First-principles data

Calculations on positive charge carriers (holes) in CaGe4O9 in C2, monoclinic with HSE06 + SOC (remark: The holes are so heavy that they may hop rather than move in bands, which the calculation assumes) yield a Seebeck coefficient (1e+18 cm⁻³ doping, 300 K) of 802 μV/K, a Seebeck coefficient (1e+19 cm⁻³ doping, 300 K) of 604 μV/K, a Seebeck coefficient (1e+20 cm⁻³ doping, 300 K) of 405 μV/K and a Seebeck coefficient (1e+21 cm⁻³ doping, 300 K) of 207 μV/K. Calculations on n-type conduction in lanthanum vanadate in P4/nbm, tetragonal with HSE06 + SOC yield a Seebeck coefficient (1e+18 cm⁻³ doping, 300 K) of -508 μV/K, a Seebeck coefficient (1e+19 cm⁻³ doping, 300 K) of -313 μV/K, a Seebeck coefficient (1e+20 cm⁻³ doping, 300 K) of -145 μV/K and a Seebeck coefficient (1e+21 cm⁻³ doping, 300 K) of -57 μV/K. Calculations on holes in HfCoAs in Pnma with HSE06 + SOC yield a Seebeck coefficient (1e+18 cm⁻³ doping, 300 K) of -39 μV/K, a Seebeck coefficient (1e+19 cm⁻³ doping, 300 K) of -36 μV/K, a Seebeck coefficient (1e+20 cm⁻³ doping, 300 K) of -3 μV/K and a Seebeck coefficient (1e+21 cm⁻³ doping, 300 K) of 64 μV/K. With r2SCAN + SOC, we obtain for n-type conduction in La2Ag2Ti3O10 in I4/mmm, tetragonal a Seebeck coefficient (1e+18 cm⁻³ doping, 300 K) of -470 μV/K, a Seebeck coefficient (1e+19 cm⁻³ doping, 300 K) of -272 μV/K, a Seebeck coefficient (1e+20 cm⁻³ doping, 300 K) of -84 μV/K and a Seebeck coefficient (1e+21 cm⁻³ doping, 300 K) of -41 μV/K. With HSE06 + SOC, we obtain for holes in CsNa2BO3 in Pmmn a Seebeck coefficient (1e+18 cm⁻³ doping, 300 K) of 732 μV/K, a Seebeck coefficient (1e+19 cm⁻³ doping, 300 K) of 534 μV/K, a Seebeck coefficient (1e+20 cm⁻³ doping, 300 K) of 338 μV/K and a Seebeck coefficient (1e+21 cm⁻³ doping, 300 K) of 159 μV/K. With r2SCAN + SOC, we obtain for positive charge carriers (holes) in SrAg2O4 in I41/a, tetragonal (remark: The undoped crystal's own electrons and holes change the coefficient by 10 μV/K or more up to 10¹⁹ per cm³ at 900 K, and the second set's often at heavier doping and lower temperature too. Those values hang on the gap, and on giving electrons and holes the same relaxation time. r2SCAN usually makes a gap too narrow. HSE06 gives these bands a gap of 2.47 eV; The holes are so heavy that they may hop rather than move in bands, which the calculation assumes) a Seebeck coefficient (1e+18 cm⁻³ doping, 300 K) of 789 μV/K, a Seebeck coefficient (1e+19 cm⁻³ doping, 300 K) of 591 μV/K, a Seebeck coefficient (1e+20 cm⁻³ doping, 300 K) of 392 μV/K and a Seebeck coefficient (1e+21 cm⁻³ doping, 300 K) of 194 μV/K. Calculations on n-type conduction in ordered CdSnSb0.5P1.5 in C2, monoclinic with HSE06 + SOC yield a Seebeck coefficient (1e+18 cm⁻³ doping, 300 K) of -170 μV/K and a Seebeck coefficient (1e+19 cm⁻³ doping, 300 K) of -54 μV/K. With r2SCAN + SOC, we obtain for holes in Ba2MgAsP in Cmc21 (remark: The undoped crystal's own electrons and holes change the coefficient by 10 μV/K or more up to 10¹⁸ per cm³ at 900 K, and the second set's often at heavier doping and lower temperature too. Those values hang on the gap, and on giving electrons and holes the same relaxation time. r2SCAN usually makes a gap too narrow. HSE06 gives these bands a gap of 1.37 eV) a Seebeck coefficient (1e+18 cm⁻³ doping, 300 K) of 458 μV/K, a Seebeck coefficient (1e+19 cm⁻³ doping, 300 K) of 266 μV/K, a Seebeck coefficient (1e+20 cm⁻³ doping, 300 K) of 113 μV/K and a Seebeck coefficient (1e+21 cm⁻³ doping, 300 K) of 32 μV/K. With r2SCAN + SOC, we obtain for positive charge carriers (holes) in Ge7Si25 in P1, triclinic (remark: The undoped crystal's own electrons and holes change the coefficient by 10 μV/K or more up to 10¹⁹ per cm³ at 900 K, and the second set's often at heavier doping and lower temperature too. Those values hang on the gap, and on giving electrons and holes the same relaxation time. r2SCAN usually makes a gap too narrow. HSE06 gives these bands a gap of 1.04 eV) a Seebeck coefficient (1e+18 cm⁻³ doping, 300 K) of 476 μV/K, a Seebeck coefficient (1e+19 cm⁻³ doping, 300 K) of 286 μV/K, a Seebeck coefficient (1e+20 cm⁻³ doping, 300 K) of 128 μV/K and a Seebeck coefficient (1e+21 cm⁻³ doping, 300 K) of 31 μV/K. Calculations on positive charge carriers (holes) in Ag2HgGeTe2Se2 in C2, monoclinic with HSE06 + SOC yield a Seebeck coefficient (1e+18 cm⁻³ doping, 300 K) of 391 μV/K, a Seebeck coefficient (1e+19 cm⁻³ doping, 300 K) of 216 μV/K, a Seebeck coefficient (1e+20 cm⁻³ doping, 300 K) of 101 μV/K and a Seebeck coefficient (1e+21 cm⁻³ doping, 300 K) of 53 μV/K. With HSE06 + SOC, we obtain for positive charge carriers (holes) in Tl2SnO3 in Pnma, orthorhombic a Seebeck coefficient (1e+18 cm⁻³ doping, 300 K) of 579 μV/K, a Seebeck coefficient (1e+19 cm⁻³ doping, 300 K) of 380 μV/K, a Seebeck coefficient (1e+20 cm⁻³ doping, 300 K) of 182 μV/K and a Seebeck coefficient (1e+21 cm⁻³ doping, 300 K) of 18 μV/K. Calculations on holes in Ca2SnO2S2 in C2/m with r2SCAN + SOC yield a Seebeck coefficient (1e+18 cm⁻³ doping, 300 K) of 652 μV/K, a Seebeck coefficient (1e+19 cm⁻³ doping, 300 K) of 454 μV/K, a Seebeck coefficient (1e+20 cm⁻³ doping, 300 K) of 257 μV/K and a Seebeck coefficient (1e+21 cm⁻³ doping, 300 K) of 95 μV/K. With r2SCAN + SOC, we obtain for holes in LuBi3O6 in R-3 a Seebeck coefficient (1e+18 cm⁻³ doping, 300 K) of 666 μV/K, a Seebeck coefficient (1e+19 cm⁻³ doping, 300 K) of 468 μV/K, a Seebeck coefficient (1e+20 cm⁻³ doping, 300 K) of 273 μV/K and a Seebeck coefficient (1e+21 cm⁻³ doping, 300 K) of 93 μV/K. Calculations on n-type conduction in Y3BiO6 in Cmc21, orthorhombic with r2SCAN + SOC yield a Seebeck coefficient (1e+18 cm⁻³ doping, 300 K) of -508 μV/K, a Seebeck coefficient (1e+19 cm⁻³ doping, 300 K) of -313 μV/K, a Seebeck coefficient (1e+20 cm⁻³ doping, 300 K) of -137 μV/K and a Seebeck coefficient (1e+21 cm⁻³ doping, 300 K) of -38 μV/K. With HSE06 + SOC, we obtain for positive charge carriers (holes) in nevskite (bismuth monoselenide) a Seebeck coefficient (1e+18 cm⁻³ doping, 300 K) of -24 μV/K, a Seebeck coefficient (1e+19 cm⁻³ doping, 300 K) of -17 μV/K, a Seebeck coefficient (1e+20 cm⁻³ doping, 300 K) of 42 μV/K and a Seebeck coefficient (1e+21 cm⁻³ doping, 300 K) of 6 μV/K. With HSE06 + SOC, we obtain for n-type conduction in Ca2AlF7 in Pnma, orthorhombic a Seebeck coefficient (1e+18 cm⁻³ doping, 300 K) of -425 μV/K, a Seebeck coefficient (1e+19 cm⁻³ doping, 300 K) of -232 μV/K and a Seebeck coefficient (1e+20 cm⁻³ doping, 300 K) of -78 μV/K. Calculations on electrons in Ba4AsPO in Cmcm with r2SCAN + SOC (remark: The undoped crystal's own electrons and holes change the coefficient by 10 μV/K or more up to 10¹⁸ per cm³ at 900 K, and the second set's often at heavier doping and lower temperature too. Those values hang on the gap, and on giving electrons and holes the same relaxation time. r2SCAN usually makes a gap too narrow. HSE06 gives these bands a gap of 1.19 eV) yield a Seebeck coefficient (1e+18 cm⁻³ doping, 300 K) of -353 μV/K, a Seebeck coefficient (1e+19 cm⁻³ doping, 300 K) of -169 μV/K and a Seebeck coefficient (1e+20 cm⁻³ doping, 300 K) of -50 μV/K. Calculations on n-type conduction in AuSbF6 in Fm-3m, cubic with HSE06 + SOC yield a Seebeck coefficient (1e+18 cm⁻³ doping, 300 K) of -405 μV/K, a Seebeck coefficient (1e+19 cm⁻³ doping, 300 K) of -214 μV/K and a Seebeck coefficient (1e+20 cm⁻³ doping, 300 K) of -69 μV/K. Calculations on positive charge carriers (holes) in half-Heusler TmAuSn with hybrid DFT (HSE06) yield a Seebeck coefficient (1e+18 cm⁻³ doping, 300 K) of 218 μV/K, a Seebeck coefficient (1e+19 cm⁻³ doping, 300 K) of 286 μV/K, a Seebeck coefficient (1e+20 cm⁻³ doping, 300 K) of 116 μV/K and a Seebeck coefficient (1e+21 cm⁻³ doping, 300 K) of 27 μV/K. Calculations on holes in CdZnTe2 in I-42d with r2SCAN + SOC yield a Seebeck coefficient (1e+18 cm⁻³ doping, 300 K) of 461 μV/K, a Seebeck coefficient (1e+19 cm⁻³ doping, 300 K) of 268 μV/K, a Seebeck coefficient (1e+20 cm⁻³ doping, 300 K) of 104 μV/K and a Seebeck coefficient (1e+21 cm⁻³ doping, 300 K) of 29 μV/K. With HSE06 + SOC, we obtain for positive charge carriers (holes) in AgSc(SO4)2 in C2/m, monoclinic a Seebeck coefficient (1e+18 cm⁻³ doping, 300 K) of 732 μV/K, a Seebeck coefficient (1e+19 cm⁻³ doping, 300 K) of 534 μV/K, a Seebeck coefficient (1e+20 cm⁻³ doping, 300 K) of 337 μV/K and a Seebeck coefficient (1e+21 cm⁻³ doping, 300 K) of 144 μV/K. Calculations on positive charge carriers (holes) in orthorhombic BTO with HSE06 + SOC yield a Seebeck coefficient (1e+18 cm⁻³ doping, 300 K) of 700 μV/K, a Seebeck coefficient (1e+19 cm⁻³ doping, 300 K) of 502 μV/K, a Seebeck coefficient (1e+20 cm⁻³ doping, 300 K) of 307 μV/K and a Seebeck coefficient (1e+21 cm⁻³ doping, 300 K) of 126 μV/K. With r2SCAN + SOC, we obtain for n-type conduction in Ca6Ge2NF in Fm-3m, cubic (remark: The undoped crystal's own electrons and holes change the coefficient by 10 μV/K or more up to 10¹⁸ per cm³ at 600 K and up to 10¹⁹ at 900 K, and the second set's often at heavier doping and lower temperature too. Those values hang on the gap, and on giving electrons and holes the same relaxation time. r2SCAN usually makes a gap too narrow. HSE06 gives these bands a gap of 0.66 eV) a Seebeck coefficient (1e+18 cm⁻³ doping, 300 K) of -354 μV/K, a Seebeck coefficient (1e+19 cm⁻³ doping, 300 K) of -173 μV/K and a Seebeck coefficient (1e+20 cm⁻³ doping, 300 K) of -60 μV/K. With r2SCAN + SOC, we obtain for n-type conduction in Bi3ScS6 in R-3, rhombohedral (remark: The undoped crystal's own electrons and holes change the coefficient by 10 μV/K or more up to 10¹⁸ per cm³ at 900 K, and the second set's often at heavier doping and lower temperature too. Those values hang on the gap, and on giving electrons and holes the same relaxation time. r2SCAN usually makes a gap too narrow. HSE06 gives these bands a gap of 1.78 eV) a Seebeck coefficient (1e+18 cm⁻³ doping, 300 K) of -604 μV/K, a Seebeck coefficient (1e+19 cm⁻³ doping, 300 K) of -406 μV/K, a Seebeck coefficient (1e+20 cm⁻³ doping, 300 K) of -215 μV/K and a Seebeck coefficient (1e+21 cm⁻³ doping, 300 K) of -45 μV/K. Calculations on positive charge carriers (holes) in magnesium diselenite in Pbcn, orthorhombic with HSE06 + SOC yield a Seebeck coefficient (1e+18 cm⁻³ doping, 300 K) of 547 μV/K, a Seebeck coefficient (1e+19 cm⁻³ doping, 300 K) of 351 μV/K, a Seebeck coefficient (1e+20 cm⁻³ doping, 300 K) of 166 μV/K and a Seebeck coefficient (1e+21 cm⁻³ doping, 300 K) of 47 μV/K. With r2SCAN + SOC, we obtain for n-type conduction in LiYCu2P2 in P-3m1, trigonal (remark: The undoped crystal's own electrons and holes change the coefficient by 10 μV/K or more up to 10²⁰ per cm³ at 300 K, up to 10²¹ at 600 K and up to 10²¹ at 900 K, and the second set's often at heavier doping and lower temperature too. Those values hang on the overlap, and on giving electrons and holes the same relaxation time. r2SCAN can close a real gap. HSE06 gives these bands no gap) a Seebeck coefficient (1e+18 cm⁻³ doping, 300 K) of -8 μV/K, a Seebeck coefficient (1e+19 cm⁻³ doping, 300 K) of -8 μV/K, a Seebeck coefficient (1e+20 cm⁻³ doping, 300 K) of -9 μV/K and a Seebeck coefficient (1e+21 cm⁻³ doping, 300 K) of -12 μV/K. Calculations on holes in Ag2VO2(PO4) in C2/m with r2SCAN + SOC (remark: The holes are so heavy that they may hop rather than move in bands, which the calculation assumes) yield a Seebeck coefficient (1e+18 cm⁻³ doping, 300 K) of 713 μV/K, a Seebeck coefficient (1e+19 cm⁻³ doping, 300 K) of 515 μV/K, a Seebeck coefficient (1e+20 cm⁻³ doping, 300 K) of 320 μV/K and a Seebeck coefficient (1e+21 cm⁻³ doping, 300 K) of 142 μV/K. With r2SCAN + SOC, we obtain for positive charge carriers (holes) in barium hexafluorostannate in R-3, rhombohedral (remark: The holes are so heavy that they may hop rather than move in bands, which the calculation assumes) a Seebeck coefficient (1e+18 cm⁻³ doping, 300 K) of 881 μV/K, a Seebeck coefficient (1e+19 cm⁻³ doping, 300 K) of 683 μV/K, a Seebeck coefficient (1e+20 cm⁻³ doping, 300 K) of 484 μV/K and a Seebeck coefficient (1e+21 cm⁻³ doping, 300 K) of 286 μV/K. With r2SCAN + SOC, we obtain for n-type conduction in hafnium selenite in P21/c, monoclinic a Seebeck coefficient (1e+18 cm⁻³ doping, 300 K) of -549 μV/K, a Seebeck coefficient (1e+19 cm⁻³ doping, 300 K) of -353 μV/K, a Seebeck coefficient (1e+20 cm⁻³ doping, 300 K) of -176 μV/K and a Seebeck coefficient (1e+21 cm⁻³ doping, 300 K) of -66 μV/K. With r2SCAN + SOC, we obtain for positive charge carriers (holes) in SrCa2BN3 in P4/mmm, tetragonal (remark: The undoped crystal's own electrons and holes change the coefficient by 10 μV/K or more up to 10¹⁹ per cm³ at 600 K and up to 10¹⁹ at 900 K, and the second set's often at heavier doping and lower temperature too. Those values, of which some even have their sign reversed, hang on the gap, and on giving electrons and holes the same relaxation time. r2SCAN usually makes a gap too narrow. HSE06 gives these bands a gap of 0.87 eV) a Seebeck coefficient (1e+18 cm⁻³ doping, 300 K) of 557 μV/K, a Seebeck coefficient (1e+19 cm⁻³ doping, 300 K) of 360 μV/K, a Seebeck coefficient (1e+20 cm⁻³ doping, 300 K) of 179 μV/K and a Seebeck coefficient (1e+21 cm⁻³ doping, 300 K) of 42 μV/K. Calculations on positive charge carriers (holes) in Na2GeS3 in P21/c, monoclinic with r2SCAN + SOC yield a Seebeck coefficient (1e+18 cm⁻³ doping, 300 K) of 521 μV/K, a Seebeck coefficient (1e+19 cm⁻³ doping, 300 K) of 325 μV/K, a Seebeck coefficient (1e+20 cm⁻³ doping, 300 K) of 146 μV/K and a Seebeck coefficient (1e+21 cm⁻³ doping, 300 K) of 54 μV/K. With r2SCAN + SOC, we obtain for n-type conduction in Na4OBr2 in I4/mmm, tetragonal a Seebeck coefficient (1e+18 cm⁻³ doping, 300 K) of -355 μV/K, a Seebeck coefficient (1e+19 cm⁻³ doping, 300 K) of -170 μV/K and a Seebeck coefficient (1e+20 cm⁻³ doping, 300 K) of -48 μV/K.